Simulation summary

| Crystal | System | Theory | Remark | Result |
|---|---|---|---|---|
| Si–O scission in SiO2 by F⁻(aq) with NH4⁺(aq) (cluster model: Si(OSiH3)(OH)2-OSiH3) | associative mechanism, 3 additional explicit waters, preformed etchant complex at 1 mol/L | LC-ωPBE-D3(BJ)/SMD//B3LYP-D4 | this method missed its lab check | Gibbs energy of the reactant complex relative to the separated reactants (25 °C) 14.8 kJ/mol; Gibbs energy of the first transition state relative to the separated reactants (Si-F forms, 25 °C) 42.4 kJ/mol; Gibbs energy of the intermediate relative to the separated reactants (adduct, 25 °C) 30.6 kJ/mol; Gibbs energy of the second transition state relative to the separated reactants (Si-O breaks, 25 °C) 71.4 kJ/mol; Gibbs energy of the product complex relative to the separated reactants (25 °C) 38.3 kJ/mol |
| the aqueous cleavage of the Zn-O bond of Zn(OH)(H2O)2-OIn(OH)2(H2O) (a cluster model of an oxide of In, Ga, Zn or Sn, such as IGZO or ITO) by H2O2 (keeping its O-O bond) | 3 further explicit waters, etchant at 1 mol/L, a path on which the metal first binds the new group | r2SCAN-D4/SMD//B3LYP-D4 | this method missed its lab check; includes the metal's uptake of water; the metal may hold too few waters; forms with a further bridge, which can be much lower, were left out | Gibbs energy of the reactant complex relative to the separated reactants (25 °C) -22.6 kJ/mol; Gibbs energy of the first transition state relative to the separated reactants (Zn-O forms and 2 H transfers, 25 °C) -7.2 kJ/mol; Gibbs energy of the intermediate relative to the separated reactants (with the bond whole and a new group other than water on the metal, 25 °C) -20.3 kJ/mol; Gibbs energy of the second transition state relative to the separated reactants (Zn-O breaks, 25 °C) 7.4 kJ/mol; Gibbs energy of the product complex relative to the separated reactants (25 °C) -5.6 kJ/mol |
| aqueous cleavage of the Si-O bond of Si(OH)2(O⁻)-OSiH3 (a cluster model of SiO2 in an alkali) by HF | extra explicit waters: 3, etchant: 1 M, mechanism: associative | PBE0-D3(BJ)/SMD//B3LYP-D4 | this method missed its lab check | Gibbs energy of the reactant complex relative to the separated reactants (25 °C) -49.6 kJ/mol; Gibbs energy of the first transition state relative to the separated reactants (Si-F forms, 25 °C) -19.6 kJ/mol; Gibbs energy of the intermediate relative to the separated reactants (adduct, 25 °C) -31.1 kJ/mol; Gibbs energy of the second transition state relative to the separated reactants (Si-O breaks, 25 °C) -0.3 kJ/mol; Gibbs energy of the product complex relative to the separated reactants (25 °C) -43.1 kJ/mol |
| Si–O bond scission in aqueous SiF3-OSi(OH)3, a molecular model of SiO2, by H2O with the aid of HF | extra explicit waters: 3, etchant: 1 M, mechanism: associative | ωB97M-V/C-PCM//B3LYP-D4 | this method missed its lab check | Gibbs energy of the reactant complex relative to the separated reactants (25 °C) 29.7 kJ/mol; Gibbs energy of the first transition state relative to the separated reactants (Si-O forms and H transfer, 25 °C) 36.8 kJ/mol; Gibbs energy of the first intermediate relative to the separated reactants (adduct, 25 °C) 24.0 kJ/mol; Gibbs energy of the second intermediate relative to the separated reactants (adduct, 25 °C) 28.1 kJ/mol; Gibbs energy of the third intermediate relative to the separated reactants (adduct, 25 °C) 42.5 kJ/mol; Gibbs energy of the fourth transition state relative to the separated reactants (Si-O breaks, 25 °C) 54.8 kJ/mol |
| OH⁻ attack on SiH2(SiH3)-H (a cluster representing silicon) with Si–H cleavage in water | extra explicit waters: 3, etchant: 1 M, mechanism: associative | DLPNO-CCSD(T)/CBS//B3LYP-D4 plus ωB97M-V/SMD solvation | this method missed its lab check | Gibbs energy of the reactant complex relative to the separated reactants (25 °C) 30.0 kJ/mol; Gibbs energy of the first transition state relative to the separated reactants (Si-O forms, 25 °C) 55.3 kJ/mol; Gibbs energy of the first intermediate relative to the separated reactants (adduct, 25 °C) 42.1 kJ/mol; Gibbs energy of the second transition state relative to the separated reactants (Si-H breaks, 25 °C) 73.8 kJ/mol; Gibbs energy of the second intermediate relative to the separated reactants (with the bond broken and a new group on the center, 25 °C) 59.3 kJ/mol; Gibbs energy of the product complex relative to the separated reactants (25 °C) -62.6 kJ/mol |
| hydrolysis of the Si–N bond in the silicon nitride cluster model Si(NH2)2F-NHSiH3 by water in aqueous solution | no further explicit waters, etchant at 1 mol/L, associative path | DLPNO-CCSD(T)/CBS//B3LYP-D4 plus ωB97M-V/SMD solvation | this method missed its lab check | Gibbs energy of the reactant complex relative to the separated reactants (25 °C) 11.1 kJ/mol; Gibbs energy of the first transition state relative to the separated reactants (Si-O forms and H transfer, 25 °C) 96.3 kJ/mol; Gibbs energy of the first intermediate relative to the separated reactants (adduct, 25 °C) -29.0 kJ/mol; Gibbs energy of the second transition state relative to the separated reactants (H transfer, 25 °C) 89.7 kJ/mol; Gibbs energy of the second intermediate relative to the separated reactants (adduct, 25 °C) 36.5 kJ/mol; Gibbs energy of the third transition state relative to the separated reactants (Si-N breaks, 25 °C) 43.6 kJ/mol |
| reaction Si(OH)3-SiH3 + OH⁻ (Si-Si cleavage, aqueous, Si cluster model) | 1 further explicit water, etchant at 1 mol/L, associative path | DLPNO-CCSD(T)/CBS//B3LYP-D4 plus ωB97M-V/SMD solvation | this method missed its lab check; with so few waters the separated reactants lie too high, so the etchant seems too reactive | Gibbs energy of the reactant complex relative to the separated reactants (25 °C) -31.8 kJ/mol; Gibbs energy of the first transition state relative to the separated reactants (Si-O forms and H transfer, 25 °C) 19.5 kJ/mol; Gibbs energy of the first intermediate relative to the separated reactants (adduct, 25 °C) -16.7 kJ/mol; Gibbs energy of the second transition state relative to the separated reactants (Si-Si breaks, 25 °C) -11.2 kJ/mol; Gibbs energy of the second intermediate relative to the separated reactants (with the bond broken and a new group on the center, 25 °C) -49.5 kJ/mol; Gibbs energy of the third transition state relative to the separated reactants (H transfer, 25 °C) -33.9 kJ/mol |
| attack of H2O2 on the oxidized zirconium nitride surface model Zr(OH)3-NHZr(OH)3 in water that cleaves Zr–N and leaves O–O intact | 3 extra explicit H2O, [etchant] = 1 M, incoming ligand coordinates to the metal first | ωB97M-V/SMD//B3LYP-D4 | this method missed its lab check; includes the metal's uptake of water; the metal may hold too few waters; forms with a further bridge, which can be much lower, were left out | Gibbs energy of the reactant complex relative to the separated reactants (25 °C) -132.2 kJ/mol; Gibbs energy of the first intermediate relative to the separated reactants (with the bond whole and a new group other than water on the metal, 25 °C) -146.3 kJ/mol; Gibbs energy of the second transition state relative to the separated reactants (2 H transfers, 25 °C) -89.7 kJ/mol; Gibbs energy of the second intermediate relative to the separated reactants (with the bond whole and a new group other than water on the metal, 25 °C) -156.3 kJ/mol; Gibbs energy of the third intermediate relative to the separated reactants (with the bond whole and a new group other than water on the metal, 25 °C) -158.4 kJ/mol; Gibbs energy of the product complex relative to the separated reactants (25 °C) -195.2 kJ/mol |
| cleavage of the Si–O bond by H3PO4 in water for the Si(OSiH3)3-OSiH3 cluster model of SiO2 | extra explicit waters: 3, etchant: 1 M, mechanism: associative | PBE0-D3(BJ)/SMD//B3LYP-D4 | this method missed its lab check | Gibbs energy of the reactant complex relative to the separated reactants (25 °C) 28.1 kJ/mol; Gibbs energy of the first intermediate relative to the separated reactants (adduct, 25 °C) 65.6 kJ/mol; Gibbs energy of the second transition state relative to the separated reactants (H transfer, 25 °C) 72.6 kJ/mol; Gibbs energy of the second intermediate relative to the separated reactants (adduct, 25 °C) 75.1 kJ/mol; Gibbs energy of the product complex relative to the separated reactants (25 °C) 32.1 kJ/mol |
| the aqueous cleavage of the Zr-O bond of Zr(OH)2F-OZr(OH)3 (a cluster model of ZrO2) by HF | 3 further explicit waters, etchant at 1 mol/L, a path on which the metal first binds the new group | ωB97M-V/C-PCM//B3LYP-D4 | this method missed its lab check; includes the metal's uptake of water; the metal may hold too few waters; forms with a further bridge, which can be much lower, were left out | Gibbs energy of the reactant complex relative to the separated reactants (25 °C) -91.9 kJ/mol; Gibbs energy of the first transition state relative to the separated reactants (Zr-F forms and H transfer, 25 °C) -74.0 kJ/mol; Gibbs energy of the intermediate relative to the separated reactants (with the bond whole and a new group other than water on the metal, 25 °C) -128.9 kJ/mol; Gibbs energy of the second transition state relative to the separated reactants (Zr-O breaks, 25 °C) -119.4 kJ/mol; Gibbs energy of the product complex relative to the separated reactants (25 °C) -143.0 kJ/mol |
| hydrolysis of the Si–N bond in the silicon nitride cluster model Si(NH2)2(OH)-N(SiH3)2 by water in aqueous solution | 3 additional explicit water molecules, pure water, associative mechanism | ωB97M-V/SMD//B3LYP-D4 | this method missed its lab check | Gibbs energy of the reactant complex relative to the separated reactants (25 °C) 14.1 kJ/mol; Gibbs energy of the first transition state relative to the separated reactants (Si-O forms and 2 H transfers, 25 °C) 60.3 kJ/mol; Gibbs energy of the intermediate relative to the separated reactants (adduct, 25 °C) 6.5 kJ/mol; Gibbs energy of the second transition state relative to the separated reactants (Si-N breaks and 2 H transfers, 25 °C) 58.8 kJ/mol; Gibbs energy of the product complex relative to the separated reactants (25 °C) -38.7 kJ/mol |
| aqueous cleavage of the Si-O bond of Si(CH3)2-O in the ring Si(CH3)2O(SiH2O)2 (a cluster model of a low-k organosilicate) by HF | extra explicit waters: 3, etchant: 1 M, mechanism: associative | ωB97M-V/SMD//B3LYP-D4 | this method missed its lab check | Gibbs energy of the reactant complex relative to the separated reactants (25 °C) 31.6 kJ/mol; Gibbs energy of the intermediate relative to the separated reactants (adduct, 25 °C) 91.1 kJ/mol; Gibbs energy of the product complex relative to the separated reactants (25 °C) 4.2 kJ/mol |
| Si-Si oxidation in SiH2(SiH3)-SiH3 (Si cluster model) by aqueous H2O2 + NH3 | 3 extra explicit H2O, preassociated etchant at 1 mol/L, multistep oxidation | ωB97M-V/C-PCM//B3LYP-D4 | this method missed its lab check | Gibbs energy of the reactant complex relative to the separated reactants (25 °C) 37.3 kJ/mol; Gibbs energy of the first transition state relative to the separated reactants (Si-O forms and H transfer, 25 °C) 68.1 kJ/mol; Gibbs energy of the intermediate relative to the separated reactants (adduct, 25 °C) 61.8 kJ/mol; Gibbs energy of the second transition state relative to the separated reactants (Si-O forms, Si-Si breaks and O-O breaks, 25 °C) 90.6 kJ/mol; Gibbs energy of the product complex relative to the separated reactants (25 °C) -459.5 kJ/mol |
| aqueous cleavage of the Si-F bond of Si(SiH3)3-F (a cluster model of silicon after a halogen's etch) by water (helped by NH4⁺) | microsolvated by 3 additional H2O, c(etchant) = 1 mol/L, direct path without an adduct | ωB97M-V/SMD//B3LYP-D4 | this method missed its lab check | Gibbs energy of the reactant complex relative to the separated reactants (25 °C) 25.1 kJ/mol; Gibbs energy of the transition state relative to the separated reactants (Si-O forms, Si-F breaks and 4 H transfers, 25 °C) 80.1 kJ/mol; Gibbs energy of the product complex relative to the separated reactants (25 °C) 40.5 kJ/mol |
| aqueous oxidation of the Si-B bond of SiH2(OH)-BH3⁻ (a cluster model of boron-doped silicon) by peracetic acid | +3 explicit H2O, 1 M etchant, 1-step oxidation | PBE0-D3(BJ)/SMD//B3LYP-D4 | this method missed its lab check | Gibbs energy of the reactant complex relative to the separated reactants (25 °C) 15.9 kJ/mol; Gibbs energy of the transition state relative to the separated reactants (Si-O forms, B-O forms, Si-B breaks and O-O breaks, 25 °C) 88.9 kJ/mol; Gibbs energy of the product complex relative to the separated reactants (25 °C) -463.6 kJ/mol |
| aqueous cleavage of the Ge-Ge bond of Ge(GeH3)(OH)2-GeH3 (a cluster model of germanium) by acid hydrolysis with H3O⁺ | microsolvated by 3 additional H2O, c(etchant) = 1 mol/L, direct path without an adduct | ωB97M-V/SMD//B3LYP-D4 | this method missed its lab check; probably too high, as the hydronium must stay beside the bond | Gibbs energy of the reactant complex relative to the separated reactants (25 °C) 14.5 kJ/mol; Gibbs energy of the transition state relative to the separated reactants (Ge-O forms, Ge-Ge breaks and H transfer, 25 °C) 174.8 kJ/mol; Gibbs energy of the product complex relative to the separated reactants (25 °C) 18.4 kJ/mol |